Q: What does LDA (VWN) give for RhRu7 (space group Fm-3m) (with the lattice vectors of RhCo7)?
A: The density of states within about 0.2 eV of the Fermi energy is 0.728 states/eV per atom.

Task: estimate the PBEsol result for Co3Cu2Ni (space group C2/m) (with the lattice vectors of Co3Cu2Al).
Answer: spin polarisation in the vicinity of the Fermi level -67.84 % and highest spin magnetic moment among all atomic sites 1.676 Bohr magnetons

Q: What does r2SCAN give for Ti2Nb2AgCu5 (space group P4mm)?
A: The density ρ is 8.037 g/cc, the mean NN distance is 2.631 Å, the unit-cell edge length a is 3.224 Å, the c is 14.06 Å and the average first-shell bond length around the Nb site is 2.882 Å.

Q: What does HSE06 give for Cr2TaMoC4 (space group Pmm2) (+1.5% axial strain in the [010] direction)?
A: The calculated band gap Eg is 0.00 eV.

Task: estimate the OFR2 result for FeCo3Ni4 (space group Immm).
Answer: density of states within about 0.2 eV of the Fermi energy 0.984 states/eV per atom, spin polarisation in the vicinity of the Fermi level -71.55 % and highest spin magnetic moment among all atomic sites 2.735 Bohr magnetons

Q: What does PBE0 give for diantimony trioxide (space group R-3c)?
A: The calculated band gap Eg is 3.79 eV.
As measured, Sb2O3 (phase not stated) has a band gap of 4.2 eV.

Task: estimate the rSCAN result for LaCrC2 (space group Amm2) (under 4 GPa).
Answer: density of states within about 0.2 eV of the Fermi energy 0.320 states/eV per atom, mean Fermi speed 4.021 10⁵ m/s, spin polarisation in the vicinity of the Fermi level 22.92 % and highest spin magnetic moment among all atomic sites 1.818 Bohr magnetons

Task: estimate the SevenNet-0 (machine-learned potential) result for K2TlAs (space group Amm2).
Answer: VRH shear modulus G 7.44 GPa, polycrystalline Young's modulus (Hill) 19.13 GPa, ν (Hill average) 0.286, polycrystalline P-wave velocity 2.506 km s⁻¹, transverse sound velocity vt of the polycrystalline aggregate 1.373 km s⁻¹ and elastic-constant Debye temperature TD 136.0 K